Crystal; Space group; Case; Functional; Remark; Result; experimental value
Ga3AsSb2(100) surface; I-4m2, #119; film thickness 4.2 Å; rSCAN; -; electron affinity 4.07 eV; -
Cu2InScO4(11-20) surface; P-3m1, #164; film thickness 4.9 Å; HSE06 hybrid DFT; -; electron affinity 3.25 eV; -
TiO2(B); C2/m; (001) surface, 19.0 Å film; DFT (PBEsol); -; electron affinity 4.66 eV; TiO2 (phase not stated): electron affinity = 4.1 eV (from conduction band minimum versus vacuum)
Pb2SSe(110) surface; P4/mmm, #123; film thickness 6.0 Å; DFT (PBE); doubtful: it includes the strain energy of another functional's geometry; surface energy 0.13 J/m²; -
Al3InN4; P-43m; neutral O interstitial, 32-atom cell; HSE06@PBE; -; "computed widest gap near the Fermi level 3.120 eV; computed gap between filled and empty levels 3.120 eV"; -
Ga6TeSe5; Cm, #8; -; PBE+D3(BJ); -; "lattice constant a 16.18 Å; lattice constant b 3.839 Å; lattice constant c 11.96 Å"; -
HfZrS3Se; P3m1, #156; Br_S defect (site 1 of 3), sublattice concentration 1/12; rSCAN; doubtful: it includes the strain energy of another functional's geometry; substitution energy 0.50 eV; -
HfTiC2; C2/m, #12; Nb_Ti defect, 12.5% Nb substitution; DFT (PBEsol); -; "lattice constant a 10.48 Å; lattice constant b 3.166 Å; lattice constant c 5.471 Å; mean distance from the doped site to its 6 nearest neighbours 2.226 Å; change in volume per atom 0.509 %"; -
PtSSe; P21/m, #11; 2D sheet, 1L; DFT-LDA; -; computed smallest direct gap 1.625 eV; -
RuPt4; I4/mmm, #139; -; DFT (PBEsol); -; density of states within about 0.2 eV of the Fermi level 1.261 states/eV per atom; -
Zr2Br3Cl5; P1; -; DFT-LDA; -; formation energy -2.00 eV per atom; -
Pb3ZrHf2O9; Amm2, #38; -; HSE06 hybrid DFT; -; computed band gap 3.71 eV; -
In3AlN4(11-20) surface; P3m1, #156; film thickness 3.4 Å; DFT (PBE); -; computed band gap 1.40 eV; -
TaNbCN; R3m, #160; v_N⁰ defect, 28 atoms per supercell; DFT (PBEsol); -; "mean outward shift of the defect site's first shell of neighbours -0.003 Å; largest shift of a host atom 0.060 Å"; -
CrB-type TaB; -; B_i⁰ defect, 28-atom host supercell, Ta-rich regime; SevenNet-0 (machine-learned potential); -; formation energy 3.14 eV; -
Co5Os; R32, #155; -; PET-OMat-S (machine-learned potential); -; bulk modulus 162 GPa; -